Relaxed structures from a DFT study of an ordered monolayer of the alcohol C18H38O (R-OH → RO* + H*, R = octadecyl, H* on a surface anion) on bare monoclinic ZrO2(001)

They can include metastable forms, forms that only their symmetry keeps from distorting, and reference structures, such as a clean host or a free molecule. Many lattices were held, and may come from another functional. Learned potentials proposed many of the starting structures, and made any amorphous part.

A slab (18 C, 38 H, 17 O and 8 Zr atoms), relaxed in rev-vdW-DF2 with the first 6 atoms held:
81
Lattice="5.1277 0 0 0 5.2321 0 0 0 54" pbc="T T F"
O 4.068 3.734 1
O 1.314 1.067 1.239
Zr 2.827 5.001 1.896
Zr 0.121 2.426 2.085
O 1.55 3.726 2.686
O 3.697 1.302 2.989
O 3.977 3.99 3.587
O 0.916 1.589 4.015
Zr 2.531 2.81 4.495
Zr 4.815 0.2 4.843
O 1.279 4.189 5.324
O 3.238 1.276 5.768
O 3.675 3.84 6.177
O 0.464 0.95 6.77
Zr 2.135 4.983 7.131
Zr 4.419 2.415 7.555
O 0.908 3.587 7.995
O 2.827 1.312 8.448
O 3.265 3.983 8.766
O 0.002 1.755 9.578
Zr 1.777 2.782 9.885
Zr 3.88 0.193 10.112
O 0.6 4.467 10.709
O 2.442 1.219 11.036
H 1.263 5.168 10.993
O 3.105 3.799 11.287
H 4.724 2.186 12.3
C 3.101 3.529 12.689
H 2.242 2.873 12.917
C 4.387 2.828 13.135
H 2.95 4.479 13.242
H 0.064 3.567 13.297
H 0.72 0.657 13.927
H 3.374 1.236 14.171
C 4.183 1.963 14.376
C 0.316 1.211 14.8
H 1.103 1.935 15.087
H 3.825 2.584 15.221
H 1.783 4.202 15.567
H 4.436 4.728 15.648
C 0.072 0.238 15.952
C 1.331 4.745 16.422
H 2.087 0.257 16.741
H 4.758 0.789 16.807
H 2.821 2.538 17.237
H 0.337 3.002 17.238
C 1.07 3.764 17.565
C 2.333 3.073 18.075
H 3.061 3.839 18.408
H 0.586 4.304 18.404
H 3.854 0.9 18.904
H 1.361 1.311 18.878
C 2.073 2.089 19.216
C 3.345 1.423 19.739
H 1.568 2.617 20.048
H 4.054 2.203 20.079
H 2.399 4.875 20.531
H 4.897 4.505 20.58
C 3.094 0.433 20.875
C 4.374 5.022 21.409
H 2.571 0.951 21.704
H 5.067 0.584 21.752
H 3.449 3.232 22.206
H 0.82 2.891 22.265
C 4.132 4.033 22.549
C 0.291 3.41 23.089
H 0.974 4.214 23.424
H 3.6 4.548 23.373
H 4.515 1.615 23.898
H 1.896 1.314 23.955
C 0.062 2.426 24.237
C 1.356 1.821 24.78
H 2.025 2.633 25.123
H 4.653 2.939 25.059
H 0.477 0.012 25.576
H 3.001 4.957 25.66
C 1.137 0.829 25.922
C 2.443 0.244 26.458
H 0.592 1.333 26.741
H 3.099 1.038 26.851
H 2.267 4.752 27.269

A slab (18 C, 38 H, 17 O and 8 Zr atoms), relaxed in rev-vdW-DF2 with the first 6 atoms held:
81
Lattice="5.1277 0 0 0 5.2321 0 0 0 54" pbc="T T F"
O 4.068 3.734 1
O 1.314 1.067 1.239
Zr 2.827 5.001 1.896
Zr 0.121 2.426 2.085
O 1.55 3.726 2.686
O 3.697 1.302 2.989
O 3.977 3.988 3.589
O 0.919 1.585 4.013
Zr 2.532 2.808 4.497
Zr 4.818 0.2 4.843
O 1.275 4.179 5.332
O 3.242 1.275 5.767
O 3.675 3.84 6.182
O 0.473 0.955 6.764
Zr 2.136 4.977 7.135
Zr 4.425 2.412 7.555
O 0.901 3.597 8.016
O 2.84 1.302 8.446
O 3.263 3.968 8.772
O 0.018 1.733 9.575
Zr 1.783 2.765 9.9
Zr 3.893 0.174 10.108
O 0.601 4.435 10.75
O 2.433 1.177 11.021
H 1.268 5.141 11.018
O 3.134 3.757 11.284
H 4.978 2.359 12.301
C 3.354 3.697 12.694
H 3.861 4.634 13.009
H 3.609 1.595 13.135
C 4.226 2.507 13.099
H 2.379 3.674 13.219
H 1.357 1.259 13.921
C 4.957 2.703 14.425
H 0.466 3.608 14.363
C 0.695 1.494 14.78
H 0.044 0.608 14.911
H 4.234 2.894 15.241
H 3.027 0.199 15.53
H 2.202 2.565 15.9
C 1.541 1.688 16.037
C 2.384 0.465 16.393
H 1.716 4.828 16.552
H 0.882 1.938 16.891
H 4.716 4.38 17.153
H 3.93 1.528 17.469
C 3.253 0.668 17.633
C 4.077 4.67 18.01
H 3.397 3.814 18.185
H 2.608 0.95 18.488
H 1.27 3.342 18.78
H 0.509 0.501 19.067
C 4.952 4.882 19.245
C 0.637 3.649 19.635
H 5.077 2.801 19.822
H 4.313 5.182 20.098
H 2.95 2.308 20.411
H 2.212 4.708 20.673
C 1.519 3.866 20.863
C 2.319 2.628 21.264
H 1.624 1.789 21.458
H 0.887 4.183 21.716
H 4.623 1.275 22.054
H 3.904 3.681 22.294
C 3.203 2.848 22.49
C 3.992 1.606 22.903
H 3.29 0.774 23.101
H 2.573 3.177 23.339
H 1.169 0.248 23.721
H 0.458 2.652 23.927
C 4.875 1.827 24.13
C 0.523 0.581 24.556
H 4.94 4.984 24.741
H 4.248 2.172 24.976
H 2.794 4.412 25.429
H 2.098 1.617 25.61
C 1.381 0.799 25.803
C 2.137 4.776 26.237
H 1.44 3.96 26.49
H 0.734 1.149 26.629
H 2.768 4.966 27.12

A slab (18 C, 38 H, 17 O and 8 Zr atoms), relaxed in rev-vdW-DF2 with the first 6 atoms held:
81
Lattice="5.1277 0 0 0 5.2321 0 0 0 54" pbc="T T F"
O 4.068 3.734 1
O 1.314 1.067 1.239
Zr 2.827 5.001 1.896
Zr 0.121 2.426 2.085
O 1.55 3.726 2.686
O 3.697 1.302 2.989
O 3.975 3.992 3.588
O 0.911 1.597 4.019
Zr 2.525 2.821 4.499
Zr 4.812 0.205 4.844
O 1.28 4.206 5.317
O 3.232 1.284 5.776
O 3.669 3.844 6.182
O 0.455 0.948 6.774
Zr 2.136 5 7.135
Zr 4.386 2.396 7.556
O 0.905 3.58 7.976
O 2.834 1.286 8.463
O 3.268 3.974 8.77
O 5.121 1.75 9.578
Zr 1.683 2.911 9.888
Zr 3.972 0.129 10.103
O 0.576 4.446 10.619
H 1.669 0.482 11.123
O 2.376 1.203 11.11
O 3.097 3.795 11.306
H 4.697 2.161 12.327
C 3.095 3.531 12.709
H 2.233 2.882 12.945
C 4.38 2.828 13.152
H 0.067 3.563 13.279
H 2.953 4.484 13.26
H 0.728 0.686 13.977
H 3.378 1.262 14.237
C 4.189 1.994 14.417
C 0.327 1.249 14.844
H 1.112 1.979 15.122
H 3.84 2.635 15.25
H 1.799 4.25 15.624
H 4.452 4.773 15.709
C 0.087 0.286 16.006
C 1.348 4.794 16.478
H 2.104 0.306 16.796
H 4.775 0.841 16.859
H 2.822 2.572 17.303
H 0.342 3.06 17.294
C 1.081 3.816 17.623
C 2.335 3.112 18.138
H 3.07 3.868 18.477
H 0.599 4.359 18.46
H 1.322 1.371 18.931
H 3.803 0.899 18.969
C 2.051 2.13 19.275
C 3.302 1.43 19.803
H 1.554 2.667 20.107
H 4.029 2.187 20.155
H 4.766 4.44 20.625
H 2.289 4.912 20.576
C 3.013 0.439 20.93
C 4.265 4.972 21.459
H 4.991 0.501 21.808
H 2.51 0.968 21.763
H 3.259 3.223 22.244
H 0.614 2.764 22.29
C 3.982 3.986 22.591
C 0.111 3.298 23.122
H 3.478 4.52 23.422
H 0.832 4.066 23.464
H 4.265 1.533 23.915
H 1.632 1.137 23.968
C 4.969 2.314 24.26
C 1.112 1.657 24.797
H 1.811 2.443 25.144
H 4.452 2.84 25.087
H 0.183 5.102 25.582
H 2.701 4.753 25.666
C 0.864 0.666 25.934
C 2.154 0.046 26.468
H 0.331 1.18 26.755
H 2.828 0.821 26.869
H 1.96 4.55 27.272

A slab (36 C, 76 H, 50 O and 24 Zr atoms), relaxed in rev-vdW-DF2 with the first 18 atoms held:
186
Lattice="-10.2553 5.2321 0 -5.1277 -5.2321 0 0 0 54" pbc="T T F"
O -11.315 -1.499 1
O -6.187 -1.498 1
O -11.315 3.734 1
O -14.069 1.067 1.239
O -8.942 1.067 1.239
O -3.814 1.067 1.239
Zr -12.556 -0.231 1.896
Zr -7.429 -0.231 1.896
Zr -2.301 -0.231 1.896
Zr -5.007 -2.806 2.085
Zr -10.134 2.426 2.085
Zr -5.007 2.426 2.085
O -8.705 -1.506 2.686
O -3.577 -1.506 2.686
O -8.705 3.726 2.686
O -6.558 -3.93 2.989
O -11.686 1.302 2.989
O -6.558 1.302 2.989
O -11.415 -1.253 3.624
O -6.283 -1.24 3.588
O -11.409 3.98 3.584
O -4.191 -3.656 3.972
O -9.321 1.565 3.998
O -4.199 1.571 3.994
Zr -7.731 -2.422 4.495
Zr -2.608 -2.415 4.49
Zr -7.74 2.811 4.523
Zr -5.425 -5.02 4.814
Zr -10.552 0.204 4.849
Zr -5.453 0.218 4.843
O -3.879 -1.054 5.344
O -8.986 4.181 5.336
O -9.019 -1.103 5.378
O -6.995 -3.948 5.755
O -12.119 1.289 5.758
O -7.016 1.283 5.79
O -6.599 -1.37 6.163
O -1.473 -1.377 6.171
O -11.741 -1.384 6.281
O -4.595 -4.206 6.65
O -9.749 0.981 6.724
O -4.623 1.046 6.736
Zr -2.987 -0.234 7.124
Zr -8.14 -0.288 7.161
Zr -13.284 -0.232 7.178
Zr -5.802 -2.81 7.519
Zr -11.01 2.386 7.5
Zr -5.851 2.406 7.6
O -4.28 -1.502 8.045
O -9.418 3.629 7.988
O -9.446 -1.573 8.133
O -7.374 -3.957 8.415
O -12.577 1.342 8.404
O -7.417 1.265 8.474
O -6.966 -1.318 8.744
O -1.842 -1.29 8.803
O -12.188 -1.244 9.003
O -4.95 -3.649 9.324
O -10.181 1.565 9.45
O -4.976 1.518 9.591
Zr -8.366 -2.625 9.784
Zr -3.466 -2.305 9.892
Zr -8.646 2.851 9.891
Zr -1.021 0.123 10.134
Zr -6.534 0.281 10.172
Zr -11.599 0.382 10.204
O -9.676 4.279 10.788
O -5.212 -1.31 10.908
O -8.226 -0.878 10.931
O -7.111 -3.537 11.031
H -5.822 -2.064 11.146
O -12.912 1.51 11.063
O -7.497 1.748 11.119
O -2.509 -0.963 11.265
H -9.032 -0.555 11.425
O -10.724 -0.508 11.769
H -9.624 -2.688 12.605
C -2.901 -0.802 12.639
H -3.53 0.104 12.714
H -10.789 2.913 12.718
H -3.519 -1.672 12.933
H -11.967 -1.641 12.964
C -11.006 -1.102 13.046
H -1.053 0.147 13.176
H -7.293 -2.922 13.364
C -9.91 -2.071 13.482
C -1.69 -0.681 13.544
H -8.271 -0.623 13.479
C -11.103 3.288 13.708
H -11.124 -0.289 13.789
H -8.584 1.962 13.924
C -8.663 -1.439 14.112
H -9.268 4.36 14.068
H -5.22 2.449 14.202
H -11.716 2.489 14.169
H -4.931 -3.463 14.289
C -7.57 -2.485 14.341
H -5.857 -1.154 14.453
H -2.048 -0.352 14.539
C -9.875 3.579 14.569
H -7.997 -3.316 14.938
C -8.989 2.374 14.87
C -6.312 -1.973 15.045
H -8.948 -0.968 15.074
H -6.552 1.126 15.167
C -5.281 -3.083 15.269
H -9.596 1.567 15.324
H -13.02 0.973 15.411
H -7.26 3.572 15.364
H -10.206 4.028 15.528
H -3.523 -1.857 15.616
H -5.783 -3.94 15.76
C -7.837 2.739 15.808
H -6.587 -1.527 16.021
C -4.072 -2.68 16.112
H -4.36 0.485 16.148
C -6.892 1.582 16.118
H -10.305 -2.37 16.449
C -13.376 1.383 16.378
H -10.892 0.131 16.601
H -7.441 0.78 16.647
H -11.592 2.552 16.764
H -8.248 3.144 16.755
H -13.941 0.562 16.86
C -5.674 2.004 16.942
H -4.421 -2.268 17.08
H -2.081 -0.196 17.101
C -4.656 0.883 17.139
C -12.177 1.748 17.252
H -8.053 -3.068 17.372
C -11.259 0.563 17.553
H -5.135 0.036 17.668
H -8.767 -0.669 17.779
C -3.406 1.319 17.903
H -6.006 2.384 17.928
H -11.845 -0.241 18.039
H -9.494 1.746 17.951
C -2.391 0.192 18.092
H -12.538 2.18 18.206
H -10.067 4.3 18.167
H -5.761 -3.8 18.36
C -10.067 0.933 18.435
H -2.884 -0.658 18.603
C -9.128 -0.236 18.734
C -6.282 -4.624 18.887
H -6.605 -1.398 18.904
H -3.699 1.716 18.894
H -7.391 0.997 19.098
C -10.434 4.692 19.136
H -9.689 -1.047 19.234
H -10.436 1.358 19.39
H -7.935 3.493 19.351
H -13.809 0.67 19.534
C -7.929 0.167 19.593
H -10.976 3.853 19.611
H -6.601 -4.202 19.86
H -4.396 -2.06 19.937
C -6.946 -0.971 19.868
C -14.374 -0.151 20.015
H -5.237 0.319 20.169
C -8.302 3.915 20.307
H -7.467 -1.794 20.394
H -5.806 2.716 20.495
H -8.291 0.581 20.554
C -5.73 -0.529 20.683
H -11.672 -0.115 20.702
H -8.871 3.099 20.795
C -4.702 -1.636 20.913
H -12.379 2.506 20.936
H -14.75 0.261 20.972
H -2.989 -0.334 21.102
C -12.237 -0.937 21.184
H -5.174 -2.471 21.468
C -6.164 3.126 21.458
C -3.459 -1.162 21.667
H -6.068 -0.135 21.66
C -2.437 -2.276 21.893
H -9.512 -0.913 21.869
H -6.729 2.306 21.939
H -12.603 -0.528 22.146
C -10.096 -1.726 22.33
H -11.788 3.326 22.402
H -9.418 -2.581 22.485
H -13.118 2.146 22.508
H -3.763 -0.732 22.639
H -10.425 -1.375 23.322

A slab (36 C, 76 H, 50 O and 24 Zr atoms), relaxed in rev-vdW-DF2 with the first 18 atoms held:
186
Lattice="-10.2553 5.2321 0 -5.1277 -5.2321 0 0 0 54" pbc="T T F"
O -11.315 -1.499 1
O -6.187 -1.498 1
O -11.315 3.734 1
O -14.069 1.067 1.239
O -8.942 1.067 1.239
O -3.814 1.067 1.239
Zr -12.556 -0.231 1.896
Zr -7.429 -0.231 1.896
Zr -2.301 -0.231 1.896
Zr -5.007 -2.806 2.085
Zr -10.134 2.426 2.085
Zr -5.007 2.426 2.085
O -8.705 -1.506 2.686
O -3.577 -1.506 2.686
O -8.705 3.726 2.686
O -6.558 -3.93 2.989
O -11.686 1.302 2.989
O -6.558 1.302 2.989
O -11.417 -1.242 3.608
O -6.283 -1.237 3.584
O -11.408 3.98 3.6
O -4.197 -3.656 4
O -9.332 1.581 3.996
O -4.212 1.598 4
Zr -7.745 -2.398 4.487
Zr -2.606 -2.414 4.511
Zr -7.738 2.812 4.511
Zr -5.432 -5.03 4.837
Zr -10.57 0.218 4.843
Zr -5.452 0.226 4.833
O -8.999 -1.04 5.34
O -3.851 -1.015 5.303
O -9.006 4.147 5.375
O -7.002 -3.93 5.749
O -12.138 1.284 5.778
O -7.021 1.293 5.771
O -11.723 -1.378 6.234
O -6.603 -1.356 6.159
O -1.47 -1.373 6.221
O -4.633 -4.242 6.708
O -9.747 1.015 6.732
O -4.657 0.99 6.744
Zr -3.016 -0.233 7.131
Zr -13.259 -0.249 7.163
Zr -8.13 -0.245 7.16
Zr -5.876 -2.816 7.458
Zr -10.941 2.408 7.583
Zr -5.847 2.414 7.594
O -4.261 -1.63 7.918
O -9.333 -1.661 8.021
O -9.455 3.749 8.133
O -7.411 -3.911 8.398
O -12.547 1.293 8.448
O -7.375 1.256 8.458
O -6.956 -1.283 8.79
O -12.156 -1.261 8.873
O -1.927 -1.277 8.864
O -5.04 -3.593 9.419
O -10.143 1.637 9.457
O -5.061 1.688 9.591
Zr -3.444 -2.444 9.789
Zr -8.416 -2.527 9.864
Zr -8.592 2.928 10.035
Zr -1.048 0.133 10.071
Zr -6.4 0.228 10.144
Zr -11.501 0.275 10.158
O -9.683 -0.861 10.662
O -4.439 -0.812 10.718
O -10.031 4.108 10.891
H -9.044 -0.208 11.045
H -3.778 -0.08 10.957
O -2.545 1.044 11.005
O -12.585 1.76 11.034
O -7.733 1.353 11.079
O -7.179 -1.461 11.296
O -12.507 -1.051 11.441
H -5.406 -2.635 12.641
C -7.355 -1.735 12.7
H -10.367 0.503 12.688
H -8.051 -2.588 12.798
C -12.777 -1.124 12.85
H -8.745 4.011 12.977
H -5.294 -0.032 13.11
H -7.821 -0.855 13.179
H -7.176 3.178 13.216
H -3.219 -1.268 13.341
H -12.743 0.998 13.289
C -6.023 -2.069 13.364
C -12.274 0.07 13.657
C -10.753 0.218 13.688
H -10.296 -0.768 13.907
C -5.274 -0.838 13.871
H -8.245 1.342 13.867
H -6.208 -2.75 14.213
C -3.823 -1.118 14.257
H -1.175 -0.028 14.41
H -10.56 2.267 14.365
H -3.408 0.975 14.624
H -5.817 -0.434 14.746
H -12.633 -0.086 14.692
C -10.243 1.257 14.691
H -3.766 -2.072 14.817
C -8.722 1.218 14.858
H -6.175 2.302 14.973
C -3.221 -0.005 15.109
H -8.428 0.211 15.216
C -1.724 -0.158 15.365
H -4.366 -4.189 15.529
H -8.475 3.275 15.482
H -1.505 -1.19 15.702
H -10.723 1.084 15.674
C -8.171 2.267 15.824
H -9.225 -1.892 16.016
C -6.648 2.212 15.972
H -3.758 0.034 16.078
H -6.679 -3.379 16.152
H -6.355 1.214 16.35
C -6.328 -4.399 16.403
C -4.807 -4.391 16.526
H -11.507 -0.946 16.537
H -12.586 2.1 16.644
H -14.707 -0.167 16.814
H -8.637 2.136 16.82
C -11.203 -1.948 16.899
C -9.679 -1.999 17.022
H -7.117 -0.883 17.113
H -4.644 -2.354 17.231
H -9.373 -3 17.384
H -1.651 0.601 17.388
C -4.288 -3.361 17.525
H -9.41 0.073 17.586
C -13.021 1.886 17.639
H -10.555 3.179 17.747
H -12.661 0.875 17.916
H -6.526 3.179 17.905
C -9.114 -0.928 17.955
C -7.594 -0.984 18.109
H -5.041 0.14 18.233
H -2.613 -1.32 18.376
H -4.73 -3.559 18.522
H -7.299 -1.984 18.482
C -12.498 2.905 18.648
H -7.341 1.09 18.675
C -10.973 2.933 18.742
H -8.511 4.25 18.865
H -9.582 -1.032 18.953
C -7.046 0.09 19.049
H -10.6 1.918 18.984
C -5.529 0.041 19.224
H -2.976 1.131 19.376
H -0.573 -0.293 19.532
H -2.67 -2.546 19.647
H -5.233 -0.955 19.606
H -5.264 2.12 19.764
C -10.446 3.929 19.773
C -8.921 3.972 19.855
H -11.593 0.021 19.993
H -7.529 -0.014 20.04
H -8.533 2.957 20.07
C -4.991 1.123 20.161
H -6.071 -3.048 20.446
C -3.477 1.052 20.362
H -13.914 0.728 20.697
H -3.207 0.054 20.758
H -10.86 3.679 20.769
H -8.351 -2.102 20.909
C -13.526 -0.287 20.911
C -12.001 -0.238 20.989
H -5.495 1.041 21.144
H -9.529 1.079 21.088
H -11.613 -1.249 21.223
C -8.056 -3.098 21.292
C -6.535 -3.149 21.446
H -6.24 -4.148 21.816
H -11.872 1.764 21.788
H -13.937 -0.566 21.901
H -6.265 -1.064 22.029
C -11.473 0.759 22.021
C -9.946 0.81 22.072
H -8.531 -3.194 22.288
C -5.984 -2.071 22.378
H -4.885 -2.111 22.439
H -9.527 -0.171 22.352
H -9.584 1.55 22.803
H -11.872 0.497 23.019
H -6.382 -2.189 23.399

A slab (36 C, 76 H, 50 O and 24 Zr atoms), relaxed in rev-vdW-DF2 with the first 18 atoms held:
186
Lattice="-10.2553 5.2321 0 -5.1277 -5.2321 0 0 0 54" pbc="T T F"
O -11.315 -1.499 1
O -6.187 -1.498 1
O -11.315 3.734 1
O -14.069 1.067 1.239
O -8.942 1.067 1.239
O -3.814 1.067 1.239
Zr -12.556 -0.231 1.896
Zr -7.429 -0.231 1.896
Zr -2.301 -0.231 1.896
Zr -5.007 -2.806 2.085
Zr -10.134 2.426 2.085
Zr -5.007 2.426 2.085
O -8.705 -1.506 2.686
O -3.577 -1.506 2.686
O -8.705 3.726 2.686
O -6.558 -3.93 2.989
O -11.686 1.302 2.989
O -6.558 1.302 2.989
O -6.281 -1.253 3.602
O -11.408 -1.239 3.584
O -11.416 3.988 3.603
O -4.201 -3.657 3.993
O -9.338 1.595 4.002
O -4.201 1.578 4.005
Zr -7.734 -2.415 4.513
Zr -2.606 -2.425 4.505
Zr -7.741 2.828 4.487
Zr -5.44 -5.019 4.84
Zr -10.575 0.22 4.833
Zr -5.434 0.201 4.839
O -8.977 -1.019 5.312
O -8.999 4.182 5.339
O -3.875 -1.084 5.364
O -7.009 -3.952 5.781
O -12.143 1.286 5.759
O -7.005 1.297 5.757
O -11.727 -1.364 6.16
O -6.599 -1.378 6.228
O -1.463 -1.384 6.224
O -4.617 -4.225 6.723
O -4.639 0.977 6.717
O -9.782 0.983 6.755
Zr -8.143 -0.243 7.145
Zr -3.01 -0.263 7.156
Zr -13.251 -0.246 7.152
Zr -5.878 2.407 7.467
Zr -5.828 -2.847 7.577
Zr -10.96 2.424 7.588
O -9.38 -1.649 7.928
O -9.327 3.585 8.035
O -4.321 -1.526 8.108
O -12.481 1.253 8.436
O -7.411 1.311 8.418
O -7.436 -3.951 8.452
O -12.073 -1.294 8.788
O -1.911 -1.268 8.849
O -7.047 -1.288 8.883
O -5.035 -3.629 9.443
O -5.042 1.634 9.433
O -10.181 1.716 9.609
Zr -8.554 -2.474 9.8
Zr -8.406 2.722 9.893
Zr -3.482 -2.336 10.004
Zr -6.186 0.141 10.092
Zr -11.5 0.221 10.116
Zr -1.25 0.227 10.164
O -9.526 -0.809 10.704
O -9.663 4.412 10.7
O -4.893 -1.13 10.866
H -14.142 -0.109 10.968
H -8.879 -0.071 10.957
O -7.671 1.077 11.036
O -12.897 1.28 11.03
O -7.469 -3.55 11.054
O -12.243 -1.449 11.296
O -2.222 -1.196 11.41
H -9.95 -2.674 12.525
H -10.874 2.466 12.506
C -12.482 -1.461 12.711
C -2.31 -1.521 12.81
H -3.089 -2.295 12.948
H -13.229 -0.677 12.949
H -7.783 2.789 12.969
H -10.699 -0.316 13.154
H -10.486 4.025 13.225
C -11.212 3.193 13.269
H -2.625 -0.621 13.368
H -7.663 -3.526 13.481
C -11.215 -1.225 13.523
C -10.24 -2.4 13.556
H -8.473 -1.212 13.927
H -9.331 1.53 13.998
H -5.624 1.947 13.98
C -8.991 -2.083 14.377
H -5.377 -4.289 14.489
C -8.009 -3.248 14.493
H -11.528 -0.991 14.56
C -11.12 2.526 14.644
H -11.768 1.63 14.682
H -9.062 3.085 14.781
H -3.413 1.102 14.903
C -9.65 2.153 14.859
H -6.291 -2.029 14.994
H -7.467 0.629 15.157
C -6.807 -2.93 15.382
H -9.301 -1.762 15.393
H -11.467 3.208 15.443
C -5.807 -4.08 15.49
H -13.466 0.064 15.657
H -1.217 0.232 15.793
H -7.204 2.201 15.919
C -7.694 1.219 16.068
C -9.209 1.443 16.134
H -4.126 -2.903 16.189
H -5.337 -0.188 16.161
H -9.733 0.476 16.247
H -7.164 -2.666 16.399
C -4.679 -3.815 16.488
C -13.957 0.252 16.633
H -11.416 -0.875 16.885
H -5.086 1.382 16.938
H -9.393 4.562 16.875
H -9.464 2.05 17.024
C -5.537 0.382 17.09
H -3.126 -1.032 17.165
C -7.049 0.534 17.267
H -7.505 -0.463 17.422
H -5.124 -3.592 17.479
H -12.318 1.399 17.465
C -12.888 0.48 17.703
C -11.919 -0.691 17.855
H -9.354 -1.722 18.014
H -2.876 0.532 17.956
C -3.337 -0.466 18.094
H -7.36 3.618 18.079
H -7.256 1.115 18.188
C -4.849 -0.312 18.263
H -11.191 3.302 18.262
H -5.301 -1.311 18.412
H -10.33 0.481 18.741
H -13.384 0.672 18.676
C -10.857 -0.473 18.933
C -9.834 -1.606 19.007
H -0.697 -0.36 19.043
H -7.239 -2.575 19.076
H -10.356 -2.562 19.203
H -5.053 0.255 19.193
C -11.432 3.883 19.174
C -2.69 -1.175 19.282
H -3.16 -2.168 19.41
H -9.038 2.468 19.43
H -11.353 -0.356 19.917
H -8.254 -0.419 19.888
H -5.104 -3.463 20.097
C -7.703 -2.502 20.081
C -8.752 -1.391 20.065
H -2.921 -0.611 20.208
H -8.202 -3.474 20.256
C -9.319 3.022 20.348
H -8.848 4.021 20.257
C -10.838 3.18 20.396
H -11.306 2.182 20.502
H -6.967 1.567 20.576
H -6.113 -1.325 20.957
C -5.551 -3.409 21.109
C -6.606 -2.302 21.126
H -9.225 -1.314 21.063
H -6.047 -4.383 21.274
H -11.116 3.741 21.309
H -6.736 3.092 21.442
C -7.231 2.103 21.509
C -8.747 2.296 21.567
H -4.86 0.618 21.71
H -9.236 1.307 21.661
H -3.921 -2.257 21.993
C -4.446 -3.214 22.147
H -7.062 -2.246 22.134
H -13.951 1.213 22.096
H -9.011 2.857 22.484
C -5.151 1.147 22.633
H -4.63 2.12 22.634
C -6.666 1.333 22.704
H -7.159 0.345 22.76
H -4.861 -3.206 23.168
H -4.771 0.563 23.485
H -6.933 1.862 23.637
